Simulation summary

According to rev-vdW-DF2 with spin-orbit coupling, a bilayer of GaSe-type Ga2SSe (Se-Ga-Ga-S from the bottom) on GaSe in AbbA BccB stacking (sites lettered from the bottom, anions in capitals, strained to a common lattice) (remark: not checked against measurements) has a valence band maximum relative to the vacuum above (at 0.17 of the way from Γ to K) of -5.973 eV, a share of the valence band maximum on layer 1 from the bottom of 46 %, a share of the valence band maximum on layer 2 from the bottom of 54 %, a conduction band minimum relative to the vacuum above (at Γ) of -4.518 eV, a share of the conduction band minimum on layer 1 from the bottom of 31 % and a share of the conduction band minimum on layer 2 from the bottom of 69 %.
According to optB86b-vdW, MoSe2 multilayer (5 layers, AbA/BcB/AbA/BcB/CaC stacking, bottom to top) (sites lettered from the bottom, anions in capitals) (remark: not checked against measurements) has a valence band maximum relative to the vacuum above of -5.256 eV and a conduction band minimum relative to the vacuum above of -4.322 eV.
At the HSE06 on r2SCAN+rVV10 geometries level, an antiparallel bilayer of WGe2N4 in AbBcBbA CbBaBbC stacking (sites lettered from the bottom, anions in capitals) (remark: not checked against measurements) shows a valence band maximum relative to the vacuum above (at Γ) of -5.510 eV, a share of the valence band maximum on layer 1 from the bottom of 50 %, a share of the valence band maximum on layer 2 from the bottom of 50 %, a conduction band minimum relative to the vacuum above (at K) of -3.838 eV, a share of the conduction band minimum on layer 1 from the bottom of 50 % and a share of the conduction band minimum on layer 2 from the bottom of 50 %.
According to optB86b-vdW, a vdW heterobilayer (top layer CdCl2, bottom layer HfSe2, 0° twist, AbC AbC stacking) (sites lettered from the bottom, anions in capitals, strained to a common lattice) (remark: not checked against measurements) has a valence band maximum relative to the vacuum above of -5.639 eV and a conduction band minimum relative to the vacuum above of -5.055 eV.
At the r2SCAN+rVV10 level, a bilayer of GaSe-type Ga2SeTe (Se-Ga-Ga-Te from the bottom) on ZrSe2 in AbC AccA stacking (sites lettered from the bottom, anions in capitals, strained to a common lattice) (remark: not checked against measurements) shows a valence band maximum relative to the vacuum above (at Γ) of -5.115 eV, a share of the valence band maximum on layer 1 from the bottom of 0.00 %, a share of the valence band maximum on layer 2 from the bottom of 100 %, a conduction band minimum relative to the vacuum above (at M) of -4.742 eV, a share of the conduction band minimum on layer 1 from the bottom of 99 % and a share of the conduction band minimum on layer 2 from the bottom of 1 %.
According to LDA, a heterobilayer of PtSSe over SnS2, stacked AbC BaC, with atomic planes Se, Pt, S from the bottom up in the upper layer (sites lettered from the bottom, anions in capitals, strained to a common lattice) (remark: not checked against measurements) has a valence band maximum relative to the vacuum above of -6.489 eV and a conduction band minimum relative to the vacuum above of -6.302 eV.
According to optB86b-vdW, a heterobilayer with WSe2 on top of polar CuBiP2Se6 (2×2 on 1×1 cells, the polar layer strained to fit, the polar layer's dipole away from WSe2, which lies on its side without the Cu) (remark: not checked against measurements) has a valence band maximum relative to the vacuum above of -5.274 eV and a conduction band minimum relative to the vacuum above of -4.730 eV.
According to r2SCAN, α-In2Se3-type monolayer AlInS3 (S-Al-S-In-S, bottom to top) (relaxed from a polar start, fourfold metal below and sixfold above) (remark: not checked against measurements; another form is lower than the polar one) has a valence band maximum relative to the vacuum above of -7.220 eV and a conduction band minimum relative to the vacuum above of -5.130 eV.
According to PBEsol, single-layer α-In2Se3-structured Al2Se2Te with atomic planes Se/Al/Se/Al/Te from the bottom up (relaxed from a polar start, fourfold metal below and sixfold above) (remark: not checked against measurements) has a valence band maximum relative to the vacuum above of -5.106 eV and a conduction band minimum relative to the vacuum above of -4.880 eV.
According to r2SCAN+rVV10, an antiparallel bilayer of MgCl2 on ZrS2 in AbC AcB stacking (sites lettered from the bottom, anions in capitals, strained to a common lattice) (remark: not checked against measurements) has a valence band maximum relative to the vacuum above (at Γ) of -6.694 eV, a share of the valence band maximum on layer 1 from the bottom of 100 %, a share of the valence band maximum on layer 2 from the bottom of 0.00 %, a conduction band minimum relative to the vacuum above (at M) of -5.239 eV, a share of the conduction band minimum on layer 1 from the bottom of 100 % and a share of the conduction band minimum on layer 2 from the bottom of 0.00 %.
At the rev-vdW-DF2 level, a parallel bilayer of CdI2-type ZnBr2 in AbC BcA stacking (sites lettered from the bottom, anions in capitals) (remark: not checked against measurements) shows a valence band maximum relative to the vacuum above of -7.123 eV and a conduction band minimum relative to the vacuum above of -3.953 eV.
At the rev-vdW-DF2 level, a vdW heterobilayer (top layer MgCl2, bottom layer PtSe2, 0° twist, AbC AbC stacking) (sites lettered from the bottom, anions in capitals, strained to a common lattice) (remark: not checked against measurements) shows a valence band maximum relative to the vacuum above of -5.577 eV and a conduction band minimum relative to the vacuum above of -4.292 eV.
At the optB86b-vdW level, a single ZrS2 sheet on a polar monolayer In2Te3 substrate of the α-In2Se3 structure type (2×2 on √3×√3 cells, rotated by 30°, the polar layer strained to fit, the polar layer's dipole away from ZrS2, which lies on its sixfold side) (remark: not checked against measurements) shows a valence band maximum relative to the vacuum above of -5.678 eV and a conduction band minimum relative to the vacuum above of -5.496 eV.
At the r2SCAN level, NbOI2-type monolayer NbOI2 (at -2% strain along the halogen-bridged axis with the other axis held, relaxed from a polar start) (remark: not checked against measurements) shows a valence band maximum relative to the vacuum above of -5.551 eV and a conduction band minimum relative to the vacuum above of -4.343 eV.
According to rev-vdW-DF2, a bilayer of PtSSe (S-Pt-Se from the bottom) in AbC BcA stacking (sites lettered from the bottom, anions in capitals) (remark: not checked against measurements) has a valence band maximum relative to the vacuum above of -5.178 eV and a conduction band minimum relative to the vacuum above of -4.369 eV.
According to HSE06 on r2SCAN+rVV10 geometries, HfSSe(S-Hf-Se)/HfSe2 in AbC AbC stacking, HfSSe on top and its atoms listed from the bottom (sites lettered from the bottom, anions in capitals, strained to a common lattice) (remark: not checked against measurements) has a valence band maximum relative to the vacuum above (at Γ) of -6.040 eV, a share of the valence band maximum on layer 1 from the bottom of 99 %, a share of the valence band maximum on layer 2 from the bottom of 1 %, a conduction band minimum relative to the vacuum above (at M) of -4.892 eV, a share of the conduction band minimum on layer 1 from the bottom of 80 % and a share of the conduction band minimum on layer 2 from the bottom of 20 %.